* CoMn2B2 (Cmmm, orthorhombic): MACE-MPA-0 (machine-learned potential) ΔEf -0.37 eV atom⁻¹
* Ta3Te2 (I4/mmm), sheet, 1 layer: HSE06+D3(BJ) (remark: doubtful: it includes the strain energy of another functional's geometry) ΔEf -0.14 eV atom⁻¹
* In2AsSb (I-42d): GAM ΔEf -0.08 eV atom⁻¹
* Sn4AgCo2 (R-3m, rhombohedral): HSE06 (remark: doubtful: it includes the strain energy of another functional's geometry) ΔEf 0.15 eV atom⁻¹
* IrCoNb2 (Pmn21, orthorhombic): MACE-MPA-0 (machine-learned potential) (remark: doubtful: it relaxed to a cell whose proportions differ from the given one's by over 8%) ΔEf -0.28 eV atom⁻¹
* Cs2PdH4 (I4/mmm): AM05 ΔEf -0.27 eV atom⁻¹
* AlIn2 (C2/c, monoclinic): HSE06 (remark: doubtful: it includes the strain energy of another functional's geometry) ΔEf 0.08 eV atom⁻¹
* YZrSe3 (P21/m): PET-MAD-S 1.6 (machine-learned potential) ΔEf -1.82 eV atom⁻¹
* AlAu3Pd4 (I4/mmm, tetragonal): PET-OMat-S (machine-learned potential) ΔEf -0.37 eV atom⁻¹
* NiRh4 (Immm, orthorhombic): HSE06 (remark: doubtful: it includes the strain energy of another functional's geometry) ΔEf 0.07 eV atom⁻¹
* GaZnScCa (F-43m, cubic): r2SCAN+SOC (remark: doubtful: it includes the strain energy of another functional's geometry) ΔEf -0.41 eV atom⁻¹
* Zr2Ge (I4/mmm, tetragonal): optPBE-vdW (remark: doubtful: it includes the strain energy of another functional's geometry) ΔEf -0.67 eV atom⁻¹
* Hf3ZrSeTe7 (Cm): SevenNet-0 (machine-learned potential) (remark: doubtful: it includes the strain energy of another functional's geometry) ΔEf -0.91 eV atom⁻¹
* La4MgCaSe6 (P2/m, monoclinic): MS-PBEl ΔEf -1.86 eV atom⁻¹
* CaSrSCl2 (P2/m, monoclinic): r2SCAN+D3(BJ) ΔEf -2.70 eV atom⁻¹
* Mo3W2Se10 (Cm, monoclinic), two-dimensional structure, 1L nanosheet: rVV10 ΔEf -0.45 eV atom⁻¹